Calculated properties

r²SCAN+rVV10//rev-vdW-DF2 run on Si2Cl6(ads) → SiCl2SiCl3(ads) + Cl(ads) on acac-precovered (1.9 nm⁻²) Ni/Si-terminated NiSi(111), 1.54 nm² cell, acac: acetylacetonate (remark: the same calculation in rev-vdW-DF2 missed its lab check on clean surfaces' barriers; the clean surface's cell may differ in width) finished: ΔΔE_TS (covered − clean, each vs. gas phase) = 0.28 eV
LAK on r²SCAN geometries run on amorphous oxide with a metal composition of In:Ga:Zn = 1:2:1, O atom (bonded to 1 In, 1 Ga and 2 Zn; 2.99 Å from the defect) at an O vacancy holding one H (charge +1; as H on metal; the missing O was bonded to 1 In and 2 Ga; nearest metals Ga at 1.6 Å, Ga at 2.8 Å, In at 2.8 Å, In at 2.9 Å and Zn at 3.2 Å) (remark: such values missed their lab check; a learned potential made the glass) finished: ¹⁷O QCC (C_Q) = -1.88 MHz
G0W0@ωB97X-D3(BJ)//ωB97X-D3(BJ) run on gaseous Ni(CO)3(py), name: tricarbonyl(pyridine)nickel (remark: not checked against measurements) finished: binding energy of occupied level 1, counted from the highest, with levels of like energy grouped = 7.3 eV, binding energy of occupied level 2, counted from the highest, with levels of like energy grouped = 8.2 eV, binding energy of occupied level 3, counted from the highest, with levels of like energy grouped = 10.3 eV, binding energy of occupied level 4, counted from the highest, with levels of like energy grouped = 11.2 eV, binding energy of occupied level 5, counted from the highest, with levels of like energy grouped = 11.6 eV, binding energy of occupied level 6, counted from the highest, with levels of like energy grouped = 13.7 eV
r²SCAN+rVV10 run on polar Pca2₁ phase of Hf0.25Zr0.75O2 with 12.5 cat.% Y and compensating vacancies on 3.12% of O sites, zero stress, single Zr21Hf7Y4O62 SQS, homogeneous polarization switching via the tetragonal phase (remark: not checked against measurements; a more distorted form of the stress-free polar phase is lower) finished: ferroelectric switching barrier = 19.9 meV per formula unit, energy difference between the reversed and initial states at fixed dopant positions = -8.2 meV per formula unit, spontaneous polarization Ps (half the switched charge along c) = 38.8 μC/cm²
rev-vdW-DF2 run on the reaction MoO2Cl2* → MoO2Cl* + Cl* on Mo(321) precovered with 7.2 CO per nm², 1.11 nm² cell (remark: this method missed its lab check on clean surfaces' barriers; the barrier may be too high, as the path starts above the reactants' lowest state; the surface itself rearranges; the layer rearranges into a higher form than its reference, and a lower one may exist) finished: apparent activation barrier, referenced to the gas-phase reactant = -3.84 eV
LAK on r²SCAN geometries run on amorphous In-Zn oxide (In:Zn = 1:2), Zn atom (bonded to 6 O; to 4 O without the defect; 2.53 Å from the defect) at interstitial H (charge +1; as a hydroxyl; nearest metals Zn at 2.3 Å, Zn at 2.4 Å, In at 2.5 Å, Zn at 2.5 Å and Zn at 2.6 Å) (remark: such values missed their lab check; a learned potential made the glass) finished: ⁶⁷Zn NQCC (C_Q) = -16.7 MHz
TASK on r²SCAN geometries run on bulk GaN (P63mc) in which phosphorus occupies 2.78% of the nitrogen positions (impurity density 1.2×10²¹ cm⁻³), periodic neutral impurities, r2SCAN lattice of the undoped host, spin-orbit coupling neglected (remark: the same calculation in HSE06 missed its lab check) finished: calculated ΔEg on doping (host-like band edges) = -0.256 eV
ωB97M-V/SMD//B3LYP-D4 run on cleavage of the Si–O bond of Si(OH)3-OH by F⁻ in water, no additional explicit waters, 1 M etchant, associative pathway (remark: this method missed its lab check; with so few waters the separated reactants lie too high, so the etchant seems too reactive) finished: G(reactant complex) − G(separated reactants) at 25 °C = -38.2 kJ mol⁻¹, free energy of the Si–F bond-forming transition state TS1 relative to the isolated reactants at 25 °C = -24.3 kJ mol⁻¹, ΔGIM relative to the sum of the isolated reactants (adduct intermediate, T = 25 °C) = -47.6 kJ mol⁻¹, G(TS2) − G(separated reactants) for Si–O bond breaking with H transfer at 25 °C = 14.5 kJ mol⁻¹, G(product complex) − G(separated reactants) at 25 °C = -40.3 kJ mol⁻¹
r²SCAN run on cubic indium sesquioxide, complex of a substitutional Hf impurity at the In site and a substitutional Al impurity at the In site, charge +1, on the In site with 6 O at 2.18 Å and the In site with 6 O at 2.13 to 2.23 Å, atom: Al with 6 O at 1.97 to 2.05 Å, part of the defect finished: net Bader charge on Al in the ground state = 2.52 e
HISS run on A-lanthanum(III) oxide, substitutional Cu impurity at the La site, M_tot = 1 μ_B at q = +1, M_tot = 0 μ_B at q = 0 (remark: it has rearranged away from the named sites; the same atoms are lower as another defect; such barriers missed their lab check, and real ones can be far lower) finished: classical barrier for electron capture at charge state +1 (configuration-coordinate diagram) = 2.46 eV
RPBE//rev-vdW-DF2 run on elementary step HCHO* → CH2* + O* on F-covered Ru(0001) with 11.8 preadsorbed F atoms per nm², slab area 1.02 × 10⁻¹⁴ cm² per cell (remark: the barrier may be far too high, as the path may not begin at the reactant's lowest pose) finished: transition-state energy relative to the adsorbed reactant = 2.54 eV, reverse barrier referenced to the products adsorbed separately = 1.41 eV, apparent activation barrier, referenced to the gas-phase reactant = 2.11 eV, ΔΔE_TS (covered − clean, each vs. gas phase) = 1.85 eV
rev-vdW-DF2 run on α-cristobalite SiO2(101) surface with 4.9 single silanol groups per nm², band of the Si-O stretch of OH bonded to Hf and Si (one mode per cell) at the reacting site after the step Hf-O-H* + Ti(OMe)4 → Hf-O-Ti(OMe)3* + MeOH (earlier: HfCl4 binds at O-H and loses Cl as HCl, then H2O replaces the grafted group's Cl with OH, releasing HCl (three times)), computational cell 1.6 nm² in area (remark: such values missed their lab check in r2SCAN+rVV10; the product may have lower forms) finished: harmonic frequency = 819 cm-1
HSE06 run on monoclinic hafnium dioxide, complex of a substitutional W impurity at the Hf site and a substitutional Si impurity at the Hf site, q = +1, S = 1/2, approximately C1 symmetry finished: summed spin population Σρ(Hf) = 0.04 electrons, summed spin population Σρ(O) = 0.21 electrons, summed spin population Σρ(Si) = 0.00 electrons, summed spin population Σρ(W) = 0.75 electrons
r²SCAN run on a-Ga2O3, Ga atom (with a share of the trapped electrons; neighbours O at 1.88, 2.01, 2.04 and 2.34 Å; nearest metal Ga at 2.64 Å; 1.67 Å from the defect) at an O vacancy (charge 0; the missing O was bonded to 3 Ga; nearest metals Ga at 1.7 Å, Ga at 1.7 Å, Ga at 2.1 Å, Ga at 3.1 Å and Ga at 3.2 Å) (remark: not checked against measurements; a learned potential made the glass; with the core hole its sign may differ) finished: initial-state chemical shift of the Ga 1s binding energy from its mean in the defect-free film = -0.19 eV, Ga 1s binding energy shift in the initial-state approximation, relative to the same atom without the defect = -0.02 eV
r²SCAN run on bulk Si (Fd-3m) containing In_Si defects at a site fraction of 0.781% (3.9×10²⁰ cm⁻³), periodic neutral impurities, r2SCAN lattice of the undoped host, spin-orbit coupling neglected (remark: not checked against measurements) finished: Fermi velocity relative to that of the undoped band, corrected for supercell zone folding = 0.90, spectral weight of the band crossing EF after unfolding = 71 %, proportion of the band's wavefunction weight on In sites at E = EF = 8.8 %, host band weight on the substitution site before doping (at the Fermi surface) = 0.8 %
LAK on r²SCAN geometries run on cubic SrTiO3 (Pm-3m) with Ce on 6.25% of the Sr sites (1.0×10²¹ cm⁻³), periodic array of neutral dopants, at the undoped r2SCAN lattice, no spin-orbit coupling (remark: the same calculation in HSE06 missed its lab check; forms that distort the whole host were lower) finished: rigid-band conductivity effective mass of the pure host at the same free-electron density = 0.769 m_e, unscreened plasma energy of the undoped host in the rigid-band approximation at the same electron concentration = 1.37 eV
HISS run on zinc-blende CdTe (F-43m), interstitial Te, net spin 1 μB at charge +1 and 0 μB at charge 0 (remark: other motions may carry the capture; such barriers missed their lab check, and real ones can be far lower) finished: Marcus barrier for conduction-band electron capture by the +1 charge state = 1.01 eV
HSE06 ΔSCF on r²SCAN+rVV10 geometries run on bare InP(110), surface In atom (bonded to 3 P, and to C of the adsorbate; level with the adsorbate-free surface's top heavy atom) beside the adsorbed product of the step InMe3 → InMe2* + Me*, coverage 0.68 per nm² (remark: its lab check passed, but had no case like this; its calibration, in a metal, may not carry over; the product may have lower forms) finished: In 3d5/2 core-level binding energy (CLBE, from the surface's pre-adsorption vacuum level, aligned to one measured peak) = 448.79 eV
rev-vdW-DF2 run on adsorbed I atom on PF3-precovered Rh(111), PF3 precoverage 3.0 × 10¹⁴ cm⁻², slab area 1.01 × 10⁻¹⁴ cm² per cell finished: net Bader charge of the adsorbate = 0.02 e, change in work function due to adsorption = -0.25 eV, highest-frequency harmonic mode of the adsorbate = 131 cm-1
r²SCAN + T-matrix run on periclase (magnesia), substitutional Sb impurity at the Mg site, in the q = -1 charge state (remark: not checked against measurements; the defect's scattering is probably a little low; a charged defect's resonance can depend on the cell's size) finished: frequency of the lowest phonon-scattering resonance, sharp or broad, determined from scattering phase shifts = 2.1 THz
r²SCAN run on zinc-doped GaAlAs2 (P-4m2) containing 3.4×10²⁰ cm⁻³ of substitutional Zn_Ga (3.12% of that sublattice), long-range-ordered alloy, regularly spaced neutral dopants, constrained to the pristine r2SCAN cell, no SO coupling (remark: not checked against measurements) finished: dopant-induced VB edge shift (host-core reference) = 0.054 eV, VBM spectral weight = 95 %, proportion of the VBM wavefunction residing on Zn = 1.7 %, energy shift of the bottom of the conduction band on doping, with the cores of the host atoms lined up = 0.039 eV, fraction of spectral weight preserved at the conduction band edge = 98 %, projection of the CBM state onto Zn = 0.2 %
DD-RSH-CAM + a hydrogenic model with r²SCAN's band mass run on ordered Mg0.25Zn0.75Se (P-43m, cubic), substitutional La impurity at the Zn site, ordered alloy (remark: less sure for a partly filled d or f shell; this method missed its lab check) finished: (0/+1) defect level above the top of the valence band = 3.34 eV, (0/+1) defect level below the bottom of the conduction band = 0.03 eV
r²SCAN with HSE06 band edges run on ordered Ga0.875Al0.125As (F-43m, cubic), substitutional Cd impurity at the Ga site, ordered alloy, Wyckoff 24g, coordinated by 4 As at an average distance of 2.46 Å, most favourable growth limit, chemical potentials relative to the elemental phases of -0.23 eV (Cd) and -0.8 eV (Ga) (remark: not checked against measurements) finished: defect formation energy ΔHD,q (q = -1, EF = EV) = 1.05 eV, defect formation energy with EF halfway between the VBM and CBM = 0.31 eV
r²SCAN on PBEsol geometries run on tantalum metal (Ta) (Im-3m, cubic), Ge replacing Ta at a ⟨100⟩ dislocation of edge character, b = ⟨100⟩, ξ ∥ ⟨011⟩, (011) glide plane, defect repeated periodically every 9.3 Å along the line (remark: this method missed its lab check) finished: defect–dislocation interaction energy, with attraction counted as positive = 1.94 eV
r²SCAN+rVV10 run on hydroxylated α-Al2O3(1-102), with 4.1 terminal OH and 4.1 bridging OH per nm², after replacing 5.8 OH per nm² by Br, periodic surface cell, 1.22 nm² in area (remark: a rebuilt layer, which a real surface needn't reach; the starting surface has a lower form) finished: valence band maximum of the slab's upper half relative to vacuum = -7.31 eV, CBM of the slab's upper half vs. vacuum = -2.78 eV
HSE06 run on silicon-I, complex of a Li interstitial and Pt on a lattice site, q = 0, S = 1/2, approximately C1 symmetry (remark: the ground state is unsure) finished: summed spin population Σρ(Li) = 0.01 electrons, summed spin population Σρ(Pt) = 0.24 electrons, summed spin population Σρ(Si) = 0.75 electrons
r²SCAN run on non-crystalline In-Ga oxide of metal composition In:Ga = 2:1, 15 O atoms (those within 4 Å of the defect) at an O vacancy (charge 0; the missing O was bonded to 3 In; nearest metals In at 1.7 Å, In at 2.0 Å, In at 2.2 Å, In at 3.2 Å and In at 3.3 Å) (remark: not checked against measurements; a learned potential made the glass) finished: initial-state ⟨EB(defect) − EB(no defect)⟩ for the O 1s level of the same atoms = 0.13 eV
HSE06 run on 4H-silicon carbide (P6_3mc, hexagonal), complex of a substitutional S impurity at the C site and a substitutional B impurity at the Si site, 4H polytype, charge 0, spin 1/2, on the hexagonal site of C and the hexagonal site of Si, about Cs symmetry, nucleus: B with 3 C at 1.69 Å and 1 S at 2.09 Å, part of the defect, 3.61 Å from the atom with the most spin (remark: the cell is far too small for this state; sensitive to the k-mesh) finished: ¹¹B quadrupolar coupling constant CQ = 2.90 MHz, η_EFG = 0.02, Voronoi spin population of the atom = 0.001 electrons
LAK on r²SCAN geometries run on amorphous In-Ga-Zn oxide (In:Ga:Zn = 3:1:1), O atom (bonded to 3 In and 1 Zn; 3.71 Å from the defect) at interstitial H (charge +1; as a hydroxyl; nearest metals Ga at 2.4 Å, In at 2.6 Å, In at 2.7 Å, Zn at 2.8 Å and In at 3.0 Å) (remark: such values missed their lab check; a learned potential made the glass) finished: ¹⁷O QCC (C_Q) = 2.49 MHz
rev-vdW-DF2 run on surface step from the adsorbed cyclopentadienyl ring to the CHCHCHCHCH adsorbate on copper (111) finished: C···C distance in the TS, breaking bond = 2.40 Å, imaginary frequency of the transition state (magnitude, rigid slab) = 181 cm-1, q_Bader(ads) at the TS = -0.66 e, zero-point energy contribution to the forward activation barrier = -0.12 eV
PBEsol run on interfacial S at coincident Ru(0001)/3C-SiC(111) (Si-terminated), solute coverage 1 atom per 0.76 nm², 4:3 coincidence cell, 30° rotation, SiC strained 1.4% and 1.4% (remark: not checked against measurements; an idealized interface, with no sites tried inside the SiC) finished: segregation energy at the most stable site, relative to a substitutional site in bulk Ru (negative = favorable segregation) = -1.06 eV
HSE06 on r²SCAN geometries run on amorphous oxide with a metal composition of In:Ga:Zn = 1:3:6, Zn atom (bonded to 4 O at 1.96 to 2.07 Å), melt-quench model no. 6, without defects (remark: such values missed their lab check; a learned potential made the glass; the sign means little, as η is near 1) finished: ⁶⁷Zn NQCC (C_Q) = -17.1 MHz